First-principles data

r2SCAN+rVV10 predicts that trigonal NiTe<sub>2</sub> (0001) on trigonal Mg<sub>4</sub>Ta<sub>2</sub>O<sub>9</sub> (0001) (remark: this method failed a lab check: work of separation) has a work of separation of 0.42 J/m^2.
r2SCAN+rVV10 gives Cmcm InPO4(112) on F-43m AlP(110) a work of separation of 1.17 J/m^2, a shortest nearest-neighbour distance across the interface of 1.71 Å and a dipole potential step across the interface of 0.42 eV.
r2SCAN+rVV10 predicts that Pnma Ca2Ge(001) on I4/mmm Nd2O2Te(101) has a work of separation of 0.98 J/m^2, a shortest nearest-neighbour distance across the interface of 2.21 Å and a dipole potential step across the interface of 1.45 eV.
r2SCAN+rVV10 gives orthorhombic Zn<sub>2</sub>SnO<sub>4</sub> (101) [spinel (111)] on hexagonal MoS<sub>2</sub> (0001) a work of separation of 0.45 J/m^2, a shortest nearest-neighbour distance across the interface of 2.49 Å and a dipole potential step across the interface of 1.88 eV.
r2SCAN+rVV10 gives P21/m TaSe3(001) on P-6m2 WC(10-10) a work of separation of 1.11 J/m^2, a shortest nearest-neighbour distance across the interface of 1.94 Å and a work function difference (TaSe<sub>3</sub> minus WC) of 0.19 eV.
r2SCAN+rVV10 gives trigonal Sc<sub>2</sub>C (01-11) on cubic ScPdSb (110) (remark: this method failed a lab check: work of separation) a work of separation of 1.93 J/m^2.
r2SCAN+rVV10 predicts that H-phase Ti<sub>2</sub>AlN (0001) on monoclinic ZnSiO<sub>3</sub> (100) (remark: this method failed a lab check: work of separation) has a work of separation of 2.28 J/m^2.
r2SCAN+rVV10 gives rhombohedral MoS<sub>2</sub> (0001) on hexagonal K<sub>3</sub>Bi (0001) a work of separation of 0.45 J/m^2, a shortest nearest-neighbour distance across the interface of 3.13 Å and a dipole potential step across the interface of 2.28 eV.
r2SCAN+rVV10 gives P42/mnm SnO2(100) on Fd-3m ZnAl2O4(110) a work of separation of 2.15 J/m^2, a shortest nearest-neighbour distance across the interface of 1.77 Å and a dipole potential step across the interface of -0.01 eV.
r2SCAN+rVV10 gives I-42d AgInSe2(110) on Fm-3m SrCl2(110) a work of separation of 0.37 J/m^2, a shortest nearest-neighbour distance across the interface of 2.47 Å and a dipole potential step across the interface of 1.31 eV.
r2SCAN+rVV10 gives R3m InGaZnO4(11-20) on R-3 In6WO12(11-20) a work of separation of 1.63 J/m^2, a shortest nearest-neighbour distance across the interface of 1.87 Å and a dipole potential step across the interface of 0.62 eV.
r2SCAN+rVV10 predicts that hexagonal La (0001) on rhombohedral Bi<sub>2</sub>Te<sub>3</sub> (0001) (remark: this method failed a lab check: work of separation) has a work of separation of 1.76 J/m^2.